Relaxed structures from a DFT study of these cases:
- an O vacancy with added NH near the interface of amorphous HfO2 on amorphous In2O3
- an O vacancy near the interface of amorphous HfO2 on amorphous In2O3

They can include metastable forms and reference structures, such as a clean host or a free molecule. Learned potentials proposed many of the starting structures, and made any amorphous part.

A periodic cell (HHf40In52NO157, charge +5, net moment 1 μB), relaxed in r2SCAN:
251
Lattice="11 0 0 0 11 0 0 0 26.2338" pbc="T T T"
Hf 7.69 8.056 0.225
O 5.861 9.406 0.169
Hf 5.534 5.428 0.322
O 9.508 7.092 0.287
O 10.981 4.479 0.401
In 1.83 5.567 0.515
O 1.002 0.728 0.571
O 3.859 6.411 0.566
In 9.764 0.162 0.681
O 7.693 0.82 0.733
O 2.686 3.592 0.959
O 2.704 9.515 1.18
In 0.715 2.756 1.271
In 5.716 0.283 1.365
In 4.398 8.277 1.483
O 3.768 1.207 1.575
O 6.413 7.126 1.596
O 8.602 9.307 1.658
O 9.824 1.955 1.921
In 10.633 8.319 1.894
In 7.864 2.914 2.081
O 5.606 4.487 2.075
O 1.452 7.152 2.053
In 2.092 0.114 2.455
O 6.119 1.885 2.686
In 4.197 2.987 2.69
O 1.037 5.015 2.837
O 8.216 4.842 2.868
O 5.42 9.905 3.007
O 0.176 10.142 3.006
O 1.33 2.008 3.208
In 7.385 9.232 3.312
In 6.407 5.935 3.442
O 4.287 7.384 3.449
In 10.076 5.356 3.546
O 10.076 7.468 3.749
In 2.428 6.441 3.823
In 10.234 1.568 3.957
O 3.52 4.478 4.113
O 8.22 2.224 4.216
O 7.144 7.589 4.43
O 2.606 10.605 4.504
In 1.63 3.612 4.589
In 6.337 1.067 4.681
O 4.343 2.015 4.673
O 10.518 3.559 4.749
In 4.177 9.064 4.812
O 7.822 10.54 4.856
In 0.714 9.593 4.99
O 2.202 8.088 5.22
O 6.379 5.033 5.422
O 9.214 5.54 5.643
O 1.401 5.591 5.556
In 8.9 7.56 5.577
O 10.634 0.511 5.67
In 8.204 3.693 5.709
In 4.751 3.736 5.847
In 3.168 0.883 6.148
O 5.05 10.677 6.092
O 6.638 2.436 6.358
O 1.792 2.579 6.395
O 10.287 8.928 6.441
O 4.554 7.936 6.63
In 8.91 10.582 6.634
In 10.838 4.933 6.826
In 2.637 6.789 6.959
O 7.545 7.931 7.122
O 4.128 5.224 7.227
In 5.964 6.374 7.163
In 0.285 1.646 7.518
O 4.145 2.347 7.496
O 9.683 3.229 7.503
O 1.828 10.954 7.629
In 5.635 9.409 7.836
In 5.957 1.46 8.047
O 1.49 5.052 8.149
O 7.348 10.811 8.074
O 10.05 0.176 8.365
O 9.808 6.041 8.439
O 1.528 7.758 8.412
In 0.381 9.456 8.525
In 2.93 3.671 8.551
O 7.19 5.173 8.6
In 8.171 7.289 9.039
O 4.654 10.965 9.049
O 5.924 7.734 9.068
O 1.456 2.214 9.358
In 8.994 4.052 9.397
In 2.649 0.418 9.628
In 0.591 6.253 9.559
O 9.597 8.847 9.603
O 6.452 2.338 9.835
In 8.592 10.918 9.956
O 4.01 4.33 10.143
In 6.037 4.42 10.208
O 1.339 10.014 10.424
O 9.375 1.966 10.581
O 10.664 4.614 10.552
O 6.635 10.065 10.908
In 5.48 0.841 11.023
O 7.905 7.387 11.149
In 5.668 8.039 11.119
In 0.39 2.744 11.154
O 3.577 7.452 11.228
O 7.901 4.356 11.296
O 3.502 1.192 11.425
O 0.576 7.117 11.428
O 5.739 5.929 11.716
In 9.739 8.278 11.698
In 2.023 8.644 11.829
In 3.669 5.452 11.94
O 1.909 4.259 12.044
O 9.062 10.301 11.957
In 8.304 2.623 12.388
O 6.75 1.237 12.597
In 0.141 5.411 12.728
In 7.628 5.958 12.724
O 0.93 1.488 12.847
O 10.253 3.565 13.025
In 2.956 2.449 13.062
O 4.538 3.77 13.149
O 5.877 8.663 13.185
O 0.202 9.031 13.242
In 7.231 10.277 13.152
O 9.503 6.809 13.317
In 10.445 10.966 13.309
O 3.183 9.156 13.495
O 9.174 1.486 14.03
O 7.262 3.599 14.199
O 3.863 6.215 14.205
O 1.598 3.761 14.591
O 6.629 6.141 14.567
O 0.727 6.359 14.594
Hf 4.599 8.15 14.617
O 8.732 9.304 14.627
O 3.569 1.141 14.696
Hf 0.068 2.562 14.685
In 2.239 10.492 14.713
Hf 5.436 4.375 14.794
Hf 10.43 7.963 14.99
O 6.773 0.302 15.195
O 0.433 0.454 15.193
Hf 2.331 5.481 15.434
Hf 7.852 2.191 15.56
O 1.253 8.732 15.62
O 9.68 3.543 15.725
O 3.675 3.974 15.948
O 6.176 8.492 15.89
O 3.779 9.743 16.071
Hf 4.867 0.625 16.224
O 5.85 2.602 16.215
O 9.199 6.515 16.198
Hf 7.139 6.858 16.449
Hf 8.018 10.041 16.414
O 9.012 0.826 16.599
O 3.455 7.105 16.581
O 5.67 5.428 16.743
O 10.088 9.428 16.846
O 0.915 2.218 16.892
H 4.138 6.603 17.063
Hf 10.897 0.5 17.288
Hf 9.336 4.731 17.257
Hf 2.21 8.637 17.331
O 1.762 5.079 17.373
Hf 2.648 3.116 17.467
O 7.991 3.204 17.46
O 6.149 10.724 17.604
O 3.514 1.072 17.728
O 7.902 8.383 17.737
Hf 6.226 3.972 17.985
O 0.637 7.475 18.082
O 1.462 10.419 18.08
O 7.644 5.608 18.229
O 4.46 3.225 18.509
O 10.547 4.487 18.778
Hf 9.911 8.586 18.793
O 8.579 10.401 18.755
O 3.186 8.885 19.14
Hf 6.7 9.591 19.095
O 10.53 1.367 19.158
O 4.051 5.582 19.287
Hf 1.048 5.825 19.275
O 5.917 7.767 19.299
Hf 3.058 10.932 19.447
O 2.078 3.513 19.481
N 3.175 6.347 19.681
O 9.043 7.166 19.878
O 6.194 4.321 20.084
Hf 0.171 2.989 20.215
Hf 7.149 6.313 20.228
O 10.456 9.79 20.297
O 4.933 10.17 20.257
Hf 9.047 0.513 20.441
Hf 4.174 3.434 20.487
O 7.227 1.648 20.586
O 0.51 7.36 20.61
O 3.79 1.467 20.665
Hf 4.305 8.124 20.73
O 7.321 10.136 21.011
O 0.31 4.876 21.14
O 8.486 5.039 21.246
O 1.915 10.687 21.151
O 9.538 2.44 21.324
O 5.482 6.702 21.474
Hf 5.741 0.616 21.658
Hf 0.84 9.018 21.738
Hf 7.472 3.392 21.781
O 1.103 2.397 21.943
O 3.213 4.532 21.872
Hf 9.888 6.47 21.854
O 7.84 7.464 22.009
O 2.81 8.063 22.039
O 5.394 2.699 22.138
O 9.351 0.057 22.387
O 10.02 8.45 22.651
O 4.219 10.88 22.766
Hf 2.453 0.985 22.856
Hf 8.078 9.462 22.864
Hf 1.347 4.377 22.995
O 6.436 4.747 23.059
O 0.692 6.397 23.153
Hf 10.206 1.716 23.332
Hf 6.481 6.745 23.397
O 6.786 0.238 23.462
O 8.195 2.713 23.509
O 6.083 8.789 23.452
Hf 4.447 4.326 23.556
O 0.796 0.531 23.82
O 2.991 2.738 23.79
O 1.157 8.963 23.831
O 9.256 6.194 23.905
O 4.551 6.365 23.926
O 10.775 3.598 23.968
Hf 2.616 7.243 24.005
O 2.522 5.146 24.459
Hf 5.003 10.2 24.553
Hf 10.465 7.797 24.706
O 8.509 8.884 24.771
O 3.109 0.343 24.913
O 3.513 8.83 24.93
O 9.357 1.079 25.052
Hf 7.42 1.746 25.132
In 9.395 4.664 25.326
O 4.992 3.827 25.449
O 6.878 6.468 25.4
O 5.478 1.062 25.542
O 1.266 7.26 25.606
Hf 1.767 9.989 25.598
In 3.576 2.184 25.849
O 7.826 3.534 26.181
O 10.826 9.421 26.219

A periodic cell (HHf40In52NO157, charge +6), relaxed in r2SCAN:
251
Lattice="11 0 0 0 11 0 0 0 26.2338" pbc="T T T"
O 6.071 9.577 0.021
Hf 5.385 5.574 0.158
O 3.612 6.47 0.311
O 9.54 7.184 0.314
Hf 7.611 8.135 0.287
O 1.01 0.81 0.487
O 10.85 4.523 0.465
In 9.767 0.16 0.725
O 7.681 0.852 0.793
In 1.646 5.635 0.809
O 2.605 3.66 0.918
O 2.785 9.806 1.091
In 0.682 2.805 1.295
In 5.647 0.351 1.374
O 3.721 1.318 1.537
O 6.095 7.326 1.47
In 3.894 8.142 1.516
O 8.643 9.332 1.656
O 9.842 1.95 1.904
In 10.734 8.332 1.883
In 7.871 2.879 2.024
O 5.405 4.706 1.957
O 1.692 7.44 2.087
In 2.091 0.209 2.478
O 6.031 2.065 2.604
In 4.144 3.116 2.639
O 0.974 4.923 2.848
O 0.16 10.204 2.97
O 8.088 4.752 3.061
O 1.281 2.015 3.224
O 5.514 10.223 3.192
In 7.413 9.368 3.313
In 6.165 6.09 3.356
In 10.038 5.353 3.517
O 4.237 7.434 3.495
O 10.186 7.451 3.732
In 2.26 6.49 3.865
In 10.209 1.541 3.967
O 8.176 2.089 4.079
O 3.445 4.55 4.105
O 7.244 7.602 4.231
O 2.591 10.609 4.492
In 6.24 1.04 4.576
O 4.254 2.046 4.609
In 1.567 3.626 4.582
O 10.413 3.537 4.773
In 4.147 9.105 4.854
O 7.816 10.55 4.928
In 0.695 9.609 4.977
In 8.015 3.823 5.258
O 6.234 5.152 5.313
O 2.173 8.115 5.284
In 8.902 7.575 5.51
O 9.151 5.55 5.637
O 1.305 5.598 5.565
O 10.67 0.501 5.679
In 4.689 3.763 5.789
In 3.148 0.917 6.131
O 5.023 10.729 6.105
O 6.597 2.528 6.192
O 1.781 2.606 6.401
O 10.285 8.911 6.43
O 4.549 7.965 6.629
In 8.941 10.588 6.646
In 10.752 4.855 6.807
In 2.597 6.775 6.966
O 7.528 7.928 7.049
In 5.937 6.386 7.129
O 4.098 5.238 7.216
O 4.165 2.365 7.454
In 0.306 1.634 7.557
O 1.848 10.944 7.636
O 9.806 3.169 7.663
In 5.656 9.447 7.803
In 6.011 1.505 7.918
O 7.364 10.843 8.045
O 1.463 5.045 8.126
O 10.079 0.142 8.389
O 9.799 6.02 8.441
In 2.912 3.662 8.491
O 1.567 7.759 8.47
In 0.408 9.445 8.528
O 7.178 5.209 8.568
O 4.697 0.001 9.015
In 8.177 7.291 8.965
O 5.94 7.762 9.023
O 1.518 2.18 9.376
In 8.999 4.074 9.375
In 0.581 6.237 9.539
In 2.693 0.376 9.621
O 9.611 8.826 9.59
O 6.527 2.341 9.733
In 8.612 10.898 9.96
O 4.024 4.263 10.097
In 6.051 4.391 10.139
O 1.366 9.995 10.468
O 10.674 4.602 10.579
O 9.446 1.851 10.679
In 5.547 0.86 10.929
O 6.715 10.093 10.85
In 0.417 2.708 11.122
O 7.928 7.333 11.094
In 5.743 8.033 11.05
O 7.916 4.303 11.262
O 3.565 1.075 11.434
O 0.601 7.093 11.426
O 3.656 7.445 11.355
O 5.751 5.888 11.663
In 9.749 8.241 11.656
In 3.686 5.366 11.867
In 2.055 8.61 11.856
O 1.938 4.175 12.034
O 9.072 10.235 12.011
In 8.353 2.601 12.39
O 6.76 1.27 12.567
In 0.157 5.355 12.669
In 7.629 5.905 12.665
O 0.972 1.475 12.853
In 3.004 2.362 13.007
O 10.265 3.529 13.045
O 4.617 3.632 13.086
O 5.979 8.687 13.074
In 7.252 10.334 13.155
In 10.524 10.974 13.231
O 9.487 6.771 13.284
O 0.206 9.005 13.259
O 3.193 8.967 13.644
O 9.202 1.438 14.069
O 3.861 5.976 14.082
O 7.308 3.675 14.232
Hf 4.764 7.85 14.371
O 0.728 6.334 14.518
O 6.489 6.251 14.451
O 1.603 3.736 14.589
O 3.613 1.059 14.656
Hf 0.093 2.531 14.694
Hf 5.396 4.346 14.732
In 2.286 10.416 14.739
O 8.663 9.181 14.771
Hf 10.369 7.877 14.909
O 6.826 0.341 15.19
O 0.475 0.399 15.2
Hf 2.311 5.466 15.375
Hf 7.883 2.225 15.561
O 9.711 3.543 15.737
O 1.137 8.682 15.703
O 3.676 3.97 15.925
O 5.943 8.416 15.886
O 9.174 6.511 16.145
Hf 4.85 0.672 16.246
O 5.858 2.626 16.218
O 3.429 7.154 16.316
Hf 7.125 6.909 16.385
O 3.578 9.933 16.416
Hf 8.031 10.122 16.47
O 9.055 0.885 16.706
O 5.676 5.478 16.671
H 4.143 6.728 16.824
O 0.942 2.22 16.875
O 10.05 9.558 17.027
Hf 9.33 4.744 17.24
Hf 10.97 0.47 17.28
Hf 2.219 8.644 17.269
O 1.766 5.16 17.368
Hf 2.629 3.192 17.461
O 7.989 3.243 17.462
O 6.161 10.748 17.529
O 7.779 8.418 17.733
O 3.532 1.252 17.773
Hf 6.224 4.045 17.944
O 0.509 7.511 18.135
O 7.616 5.673 18.196
O 1.534 10.329 18.248
O 4.426 3.45 18.499
O 10.541 4.456 18.754
Hf 9.851 8.615 18.854
O 3.291 7.647 18.981
O 8.401 10.361 18.986
Hf 6.514 9.594 19.091
O 10.641 1.344 19.175
Hf 0.935 5.894 19.261
N 3.118 6.449 19.374
Hf 3.026 0.16 19.467
O 2.098 3.502 19.495
O 4.114 5.788 19.588
O 5.988 7.8 19.675
O 4.525 9.988 19.841
O 9.192 7.023 19.864
O 6.264 4.318 20.078
Hf 0.215 3.024 20.226
Hf 7.213 6.285 20.25
O 10.462 9.773 20.346
Hf 9.171 0.556 20.4
Hf 4.19 3.564 20.484
O 7.275 1.536 20.649
O 0.673 7.363 20.729
O 3.799 1.554 20.763
O 0.315 4.895 21.133
O 6.722 9.949 21.163
O 1.932 10.669 21.162
O 9.562 2.473 21.311
O 8.507 5.062 21.36
Hf 4.915 8.407 21.576
O 5.638 6.542 21.736
Hf 5.735 0.733 21.758
Hf 7.54 3.379 21.806
Hf 0.969 8.989 21.838
O 1.114 2.386 21.948
O 3.222 4.572 21.863
Hf 9.95 6.498 21.895
O 7.936 7.544 21.972
O 5.444 2.787 22.144
O 3.054 8.01 22.202
O 9.25 0.062 22.334
O 4.26 10.636 22.614
O 10.098 8.501 22.712
Hf 2.491 0.982 22.812
Hf 8.075 9.46 22.842
Hf 1.371 4.392 23.009
O 6.612 4.65 23.232
O 0.593 6.334 23.253
Hf 10.203 1.696 23.358
O 5.967 8.656 23.356
O 6.737 0.217 23.499
O 8.228 2.594 23.494
Hf 4.522 4.369 23.55
Hf 6.848 6.597 23.537
O 3.028 2.744 23.74
O 0.821 0.462 23.762
O 9.116 6.2 23.88
O 1.278 8.884 23.899
O 10.79 3.556 23.994
O 4.842 6.301 24.242
O 2.644 5.158 24.335
Hf 2.733 7.221 24.256
Hf 5.022 10.221 24.612
O 8.345 8.752 24.683
O 3.181 0.379 24.76
Hf 10.483 7.791 24.763
O 9.349 0.962 25.035
O 3.57 8.864 25.092
Hf 7.426 1.712 25.173
In 9.361 4.68 25.317
O 4.983 3.82 25.437
O 5.457 1.111 25.54
O 7.086 6.357 25.569
O 1.202 7.144 25.645
Hf 1.748 10.152 25.553
In 3.545 2.253 25.825
O 7.879 3.468 26.149
O 10.841 9.464 26.139

A periodic cell (HHf40In52NO157, charge +5, net moment 1 μB), relaxed in r2SCAN:
251
Lattice="11 0 0 0 11 0 0 0 26.2338" pbc="T T T"
Hf 5.336 5.595 0.146
O 3.568 6.508 0.29
O 9.486 7.197 0.305
Hf 7.557 8.144 0.267
O 0.958 0.807 0.501
O 10.794 4.533 0.494
In 9.733 0.164 0.715
O 7.652 0.852 0.772
In 1.609 5.637 0.812
O 2.574 3.668 0.913
O 2.737 9.801 1.073
In 5.622 0.345 1.33
In 0.65 2.803 1.283
O 3.7 1.321 1.518
O 6.05 7.346 1.469
In 3.856 8.158 1.525
O 8.598 9.34 1.642
O 9.81 1.951 1.905
O 5.359 4.722 1.946
In 10.698 8.336 1.86
In 7.842 2.87 2.002
O 1.659 7.441 2.096
In 2.061 0.205 2.462
O 6.003 2.062 2.583
In 4.12 3.111 2.634
O 0.955 4.925 2.856
O 0.129 10.2 2.976
O 8.052 4.744 3.054
O 1.259 2.013 3.215
O 5.489 10.228 3.168
In 7.384 9.365 3.303
In 6.134 6.089 3.351
In 10.007 5.343 3.494
O 4.206 7.432 3.499
O 10.14 7.44 3.705
In 2.231 6.487 3.869
In 10.182 1.53 3.962
O 8.146 2.081 4.069
O 3.422 4.539 4.109
O 7.202 7.604 4.235
O 2.572 10.606 4.485
In 6.221 1.034 4.561
O 4.242 2.039 4.607
In 1.537 3.62 4.581
O 10.382 3.53 4.758
In 4.126 9.098 4.862
O 7.795 10.54 4.926
In 0.677 9.609 4.975
In 7.995 3.818 5.245
O 6.214 5.148 5.311
O 2.154 8.111 5.293
In 8.877 7.572 5.495
O 9.132 5.545 5.631
O 1.287 5.591 5.573
O 10.652 0.503 5.681
In 4.671 3.757 5.79
In 3.134 0.911 6.13
O 5.004 10.716 6.103
O 6.581 2.522 6.191
O 1.767 2.593 6.392
O 10.263 8.904 6.414
O 4.539 7.956 6.638
In 8.931 10.582 6.645
In 10.731 4.863 6.817
In 2.586 6.765 6.971
In 5.931 6.377 7.144
O 7.522 7.917 7.055
O 4.09 5.231 7.221
O 4.151 2.36 7.459
In 0.304 1.633 7.569
O 9.807 3.165 7.666
O 1.845 10.947 7.652
In 5.651 9.442 7.809
In 6.003 1.506 7.925
O 7.359 10.842 8.045
O 1.457 5.039 8.135
O 10.077 0.133 8.391
In 2.913 3.666 8.513
O 9.798 6.01 8.451
O 1.553 7.753 8.464
O 7.176 5.203 8.579
In 0.414 9.446 8.554
In 8.182 7.284 8.975
O 5.941 7.762 9.034
O 4.702 10.999 9.026
O 1.52 2.183 9.391
In 9.007 4.04 9.401
In 2.701 0.382 9.641
In 0.58 6.235 9.554
O 9.621 8.816 9.604
O 6.52 2.342 9.739
In 8.623 10.897 9.971
O 4.029 4.278 10.109
In 6.057 4.393 10.161
O 1.39 9.985 10.483
O 10.673 4.61 10.595
O 9.444 1.888 10.652
In 5.563 0.853 10.949
O 6.737 10.088 10.861
O 7.935 7.333 11.1
In 5.746 8.024 11.066
In 0.434 2.726 11.153
O 7.919 4.303 11.279
O 3.656 7.439 11.334
O 3.582 1.086 11.446
O 0.61 7.106 11.435
O 5.76 5.884 11.687
In 9.76 8.235 11.688
In 3.692 5.367 11.896
In 2.077 8.607 11.894
O 9.121 10.241 12.007
O 1.939 4.196 12.055
In 8.376 2.602 12.406
O 6.794 1.253 12.573
In 0.15 5.372 12.696
In 7.652 5.915 12.68
O 0.984 1.473 12.858
In 3.011 2.337 13.056
O 10.29 3.524 13.059
O 4.614 3.622 13.104
O 6.008 8.671 13.087
In 7.295 10.319 13.172
O 9.502 6.785 13.306
O 0.271 9.001 13.31
In 10.558 10.953 13.273
O 3.252 8.953 13.665
O 9.231 1.432 14.059
O 3.894 5.99 14.108
O 7.326 3.657 14.237
Hf 4.816 7.848 14.418
O 6.518 6.242 14.462
O 0.744 6.341 14.525
O 1.634 3.703 14.607
O 3.632 1.011 14.691
Hf 0.117 2.505 14.719
Hf 5.416 4.337 14.745
O 8.724 9.212 14.725
In 2.324 10.342 14.831
Hf 10.451 7.926 14.998
O 6.859 0.322 15.204
O 0.524 0.373 15.219
Hf 2.318 5.463 15.388
Hf 7.909 2.207 15.569
O 9.741 3.531 15.741
O 1.277 8.609 15.767
O 3.699 3.969 15.94
O 6.037 8.421 15.893
O 5.881 2.602 16.218
O 9.227 6.507 16.165
Hf 4.873 0.645 16.28
Hf 7.181 6.882 16.396
O 3.499 7.062 16.443
O 3.669 9.868 16.478
Hf 8.091 10.104 16.46
O 9.13 0.861 16.644
O 5.729 5.442 16.662
O 0.962 2.17 16.912
H 4.191 6.58 16.933
O 10.133 9.445 16.916
Hf 0.005 0.427 17.323
Hf 9.373 4.728 17.253
O 1.685 5.09 17.296
Hf 2.327 8.567 17.399
Hf 2.634 3.199 17.467
O 8.018 3.222 17.461
O 6.212 10.75 17.56
O 7.842 8.391 17.731
O 3.54 1.206 17.787
Hf 6.24 4.009 17.943
O 7.647 5.65 18.188
O 0.608 7.475 18.169
O 1.589 10.304 18.278
O 4.441 3.377 18.481
O 10.534 4.449 18.792
Hf 9.939 8.573 18.833
O 8.579 10.399 18.77
Hf 6.688 9.623 19.093
O 10.628 1.317 19.191
Hf 1.046 5.835 19.315
N 3.078 6.575 19.422
O 3.338 7.961 19.352
Hf 3.116 0.129 19.506
O 2.067 3.674 19.477
O 4.126 5.847 19.455
O 6.051 7.864 19.695
O 9.151 7.064 19.851
O 6.253 4.339 20.044
O 4.842 10.243 20.102
Hf 0.181 3.005 20.213
Hf 7.214 6.279 20.214
Hf 9.084 0.526 20.416
Hf 4.181 3.667 20.442
O 10.454 9.752 20.35
O 7.256 1.667 20.555
O 3.649 1.659 20.681
O 0.594 7.345 20.734
O 7.262 10.19 20.99
O 0.293 4.881 21.165
O 1.982 10.622 21.165
O 9.546 2.453 21.302
O 8.498 5.05 21.311
Hf 4.715 8.158 21.394
Hf 5.759 0.681 21.627
O 5.586 6.432 21.683
Hf 7.509 3.388 21.788
Hf 0.928 8.981 21.822
O 1.08 2.4 21.949
O 3.19 4.615 21.864
Hf 9.919 6.485 21.877
O 7.896 7.513 21.955
O 5.415 2.768 22.075
O 2.93 7.941 22.243
O 9.344 0.063 22.357
O 10.054 8.488 22.712
O 4.224 10.897 22.656
Hf 2.484 1.044 22.8
Hf 8.098 9.471 22.782
Hf 1.347 4.404 23.012
O 5.839 8.726 23.059
O 6.587 4.675 23.222
Hf 10.209 1.701 23.343
O 0.541 6.334 23.281
O 6.755 0.181 23.416
O 8.221 2.61 23.477
Hf 4.498 4.396 23.521
Hf 6.798 6.641 23.519
O 3.005 2.79 23.738
O 0.828 0.483 23.782
O 9.071 6.183 23.871
O 1.208 8.886 23.905
O 10.784 3.562 24.019
O 4.806 6.346 24.213
O 2.623 5.177 24.342
Hf 2.679 7.233 24.275
Hf 4.98 10.259 24.525
O 8.204 8.673 24.621
O 3.146 0.42 24.802
Hf 10.438 7.768 24.75
O 9.335 0.959 25.021
O 3.533 8.909 25.031
Hf 7.419 1.703 25.129
In 9.334 4.66 25.294
O 4.951 3.853 25.422
O 5.453 1.125 25.484
Hf 1.704 10.175 25.515
O 7.028 6.362 25.558
O 1.145 7.147 25.665
In 3.538 2.278 25.812
O 7.855 3.451 26.131
O 10.788 9.468 26.125
O 6.03 9.585 26.192

A periodic cell (HHf40In52NO157, charge +5, net moment 1 μB), relaxed in r2SCAN:
251
Lattice="11 0 0 0 11 0 0 0 26.2338" pbc="T T T"
O 5.835 9.445 0.139
Hf 5.358 5.524 0.174
O 9.496 7.149 0.282
Hf 7.621 8.053 0.279
O 10.859 4.514 0.416
O 3.647 6.514 0.366
O 0.964 0.786 0.524
In 9.762 0.164 0.719
O 7.669 0.795 0.756
In 1.644 5.65 0.808
O 2.62 3.664 0.901
O 2.714 9.726 1.087
In 0.678 2.823 1.317
In 5.646 0.334 1.356
In 4.168 8.281 1.395
O 3.715 1.294 1.517
O 6.212 7.212 1.517
O 8.606 9.307 1.64
O 9.822 1.96 1.905
In 10.678 8.336 1.885
In 7.857 2.872 2.031
O 5.417 4.644 1.959
O 1.522 7.366 2.097
In 2.07 0.171 2.457
O 6.032 2.022 2.603
In 4.131 3.076 2.646
O 0.946 4.833 2.833
O 0.118 10.205 2.993
O 8.085 4.731 3.086
O 1.287 1.989 3.228
O 5.501 10.168 3.16
In 7.408 9.311 3.315
In 6.182 6.035 3.376
O 4.218 7.46 3.396
In 10.043 5.348 3.539
O 10.039 7.449 3.709
In 2.287 6.487 3.81
In 10.207 1.514 3.96
O 8.169 2.061 4.085
O 3.444 4.538 4.099
O 7.125 7.605 4.325
O 2.585 10.597 4.486
In 6.247 1.011 4.583
O 4.263 2.031 4.612
In 1.551 3.617 4.585
O 10.39 3.513 4.789
In 4.152 9.079 4.819
O 7.812 10.515 4.922
In 0.693 9.604 4.987
In 8.039 3.785 5.287
O 6.241 5.116 5.337
O 2.173 8.097 5.255
O 1.279 5.602 5.528
In 8.856 7.568 5.526
O 10.663 0.498 5.691
O 9.141 5.544 5.651
In 4.687 3.745 5.795
In 3.144 0.9 6.129
O 5.017 10.707 6.093
O 6.602 2.497 6.204
O 1.784 2.596 6.397
O 10.273 8.899 6.423
O 4.542 7.949 6.614
In 8.938 10.579 6.649
In 10.746 4.87 6.822
In 2.582 6.768 6.942
In 5.929 6.377 7.146
O 7.518 7.93 7.088
O 4.085 5.229 7.209
O 4.159 2.359 7.46
In 0.304 1.64 7.563
O 1.846 10.951 7.648
O 9.8 3.174 7.664
In 5.649 9.435 7.799
In 6.005 1.502 7.94
O 7.361 10.84 8.049
O 1.46 5.053 8.123
O 10.079 0.14 8.394
O 1.554 7.755 8.447
In 2.916 3.673 8.502
O 9.796 6.018 8.458
O 7.17 5.21 8.588
In 0.409 9.447 8.551
In 8.175 7.285 8.996
O 5.916 7.761 9.038
O 4.696 10.998 9.023
O 1.514 2.197 9.387
In 9.007 4.052 9.406
In 2.693 0.393 9.635
In 0.584 6.248 9.555
O 9.619 8.818 9.609
O 6.505 2.351 9.752
In 8.617 10.906 9.964
O 4.013 4.293 10.111
In 6.045 4.405 10.168
O 1.385 9.995 10.473
O 9.43 1.914 10.647
O 10.676 4.628 10.598
In 5.546 0.856 10.95
O 6.719 10.092 10.867
In 0.424 2.747 11.148
O 7.917 7.355 11.115
In 5.724 8.03 11.069
O 7.909 4.326 11.284
O 3.636 7.444 11.337
O 3.566 1.097 11.448
O 0.607 7.115 11.443
O 5.747 5.895 11.696
In 9.751 8.248 11.697
In 3.678 5.381 11.906
In 2.064 8.626 11.89
O 9.109 10.264 11.987
O 1.929 4.205 12.081
In 8.348 2.619 12.401
O 6.77 1.264 12.574
In 0.149 5.399 12.727
In 7.638 5.935 12.695
O 0.962 1.504 12.856
In 2.999 2.356 13.054
O 10.261 3.558 13.058
O 4.589 3.657 13.114
O 5.979 8.677 13.091
In 7.276 10.324 13.155
O 9.496 6.797 13.313
O 0.246 9.029 13.3
In 10.522 10.983 13.27
O 3.236 9.003 13.644
O 9.191 1.461 14.051
O 3.869 6.03 14.148
O 7.286 3.664 14.247
Hf 4.78 7.903 14.438
O 6.494 6.251 14.481
O 1.577 3.772 14.645
O 0.733 6.373 14.581
O 3.577 1.076 14.723
Hf 0.081 2.547 14.704
O 8.696 9.252 14.677
Hf 5.393 4.354 14.762
In 2.285 10.386 14.811
Hf 10.449 7.981 15.011
O 6.796 0.332 15.202
O 0.476 0.422 15.202
Hf 2.315 5.492 15.434
Hf 7.865 2.206 15.575
O 9.695 3.543 15.746
O 1.254 8.687 15.746
O 3.673 3.957 15.94
O 6.069 8.457 15.882
O 9.198 6.508 16.18
Hf 4.848 0.634 16.295
O 5.858 2.621 16.262
Hf 7.16 6.882 16.405
O 3.675 9.888 16.396
Hf 8.03 10.079 16.431
O 3.495 7.123 16.471
O 9.047 0.842 16.622
O 5.698 5.453 16.692
O 0.91 2.21 16.909
H 4.219 6.614 16.883
O 10.083 9.415 16.862
Hf 10.939 0.464 17.285
Hf 9.34 4.736 17.26
O 1.805 5.126 17.406
Hf 2.321 8.638 17.415
Hf 2.637 3.131 17.464
O 8.008 3.216 17.488
O 6.191 10.736 17.582
O 7.832 8.38 17.731
O 3.564 1.193 17.849
Hf 6.236 4.011 17.967
O 7.622 5.642 18.212
O 0.652 7.465 18.173
O 1.494 10.406 18.153
O 4.391 3.507 18.527
O 10.553 4.491 18.781
Hf 9.928 8.57 18.798
O 8.601 10.385 18.757
O 4.149 6.079 19
Hf 6.702 9.621 19.108
O 10.567 1.333 19.167
Hf 1.046 5.797 19.299
O 3.22 8.787 19.316
O 2.061 3.566 19.491
Hf 3.081 10.862 19.497
O 5.982 7.852 19.619
N 3.339 6.49 19.709
O 9.132 7.09 19.849
O 6.208 4.329 20.078
Hf 0.177 2.97 20.21
Hf 7.184 6.287 20.245
O 5.009 10.295 20.225
O 10.475 9.723 20.329
Hf 9.092 0.495 20.426
Hf 4.162 3.384 20.496
O 7.257 1.641 20.571
O 3.705 1.472 20.738
O 0.61 7.292 20.72
O 7.366 10.155 21.002
O 0.314 4.849 21.149
O 1.942 10.624 21.191
O 9.55 2.426 21.323
O 8.521 5.022 21.254
Hf 4.67 8.265 21.342
O 5.535 6.513 21.623
Hf 5.79 0.633 21.667
Hf 7.52 3.376 21.779
O 3.252 4.584 21.765
Hf 0.924 8.948 21.797
O 1.098 2.369 21.929
Hf 9.917 6.454 21.863
O 7.889 7.484 21.952
O 5.438 2.707 22.127
O 2.907 7.959 22.21
O 9.391 0.036 22.374
O 10.054 8.454 22.709
O 4.231 10.836 22.706
Hf 2.494 1 22.81
Hf 8.129 9.457 22.789
Hf 1.359 4.369 22.985
O 5.824 8.726 23.046
O 6.572 4.723 23.132
Hf 10.222 1.685 23.349
O 0.567 6.316 23.251
O 6.792 0.13 23.465
O 8.215 2.626 23.492
Hf 4.513 4.396 23.491
Hf 6.744 6.686 23.512
O 3.018 2.779 23.697
O 0.839 0.498 23.819
O 9.096 6.168 23.861
O 1.203 8.888 23.886
O 10.796 3.563 23.976
O 4.785 6.349 24.187
Hf 2.686 7.226 24.218
O 2.649 5.165 24.287
Hf 4.983 10.231 24.547
O 8.125 8.642 24.627
Hf 10.475 7.725 24.735
O 3.155 0.401 24.831
O 9.351 0.971 25.03
O 3.524 8.887 25.009
Hf 7.432 1.693 25.14
In 9.344 4.637 25.28
O 4.984 3.816 25.377
O 5.478 1.072 25.502
O 7.011 6.316 25.526
Hf 1.705 10.142 25.539
O 1.186 7.129 25.625
In 3.554 2.26 25.805
O 10.779 9.438 26.117
O 7.865 3.439 26.155
